| Formula | Symmetry | Case | Functional | Formation energy of a surface O vacancy [eV] |
|---|---|---|---|---|
| Sr4NiGe3Te4O24 | P312 | element: O, face: (0 0 1) | r²SCAN | 1.95 |
| Rb2V(PO4)2 | P-1 | element: O | r2SCAN+U | 4.68 |
| RbTl3Ca8CoTa9NbSbO39 | P1 | element: O | r²SCAN | 4.04 |
| LiFeB2O5 | P-1 | element: O | r2SCAN+U | 3.18 |
| CuVO4 | Imma | - | r2SCAN+U | 0.29 |
| Sm2LuMnO6 | P2_1/c | element: O | r2SCAN+U | 3.27 |
| Ca7MnTaW7O32 | P1 | element: O | r2SCAN+U+rVV10 | 3.70 |
| TaV2O6 | P4_2/mnm | element: O | r2SCAN+U | 2.97 |
| ZnMnTeO6 | P312 | - | r2SCAN+U | 2.25 |
| Na2NiO3 | Fddd | element: O | r2SCAN+U | 0.92 |
| LuFe2O5 | P2_1/c | element: O | r2SCAN+U | 0.61 |
| SrFeO4 | P21/c | element: O | r²SCAN | 1.36 |
| CeCmO4 | P4/mmm | element: O | r²SCAN | 0.60 |
| Ta2MoO6 | P-31m | - | r2SCAN+U | 5.33 |
| BaFeO4 | Pnma | element: O, face: (0 0 1) | r2SCAN+U | 0.49 |
| Bi2NiO6 | P-31m | - | r2SCAN+U | 0.78 |
| Sr3MoO6 | P21/c | element: O | r²SCAN | 4.21 |
| Cr2TiO5 | Cmcm | - | r2SCAN+U | 5.14 |
| MnW7O24 | P-1 | element: O | r2SCAN+U | -1.12 |
| γ-FeO(OH) | Cmc21 | element: O | r2SCAN+U | 3.80 |
| K2CuV2O8 | P2_1 | element: O | r2SCAN+U | -1.23 |
| PbV2O7 | R-3c | element: O, face: (1 1 0) | r2SCAN+U | -0.41 |
| Na2HfMoO6 | P-31c | element: O | r²SCAN | 4.66 |
| Zn2Fe7O12 | I4_1/amd | - | r2SCAN+U | 3.19 |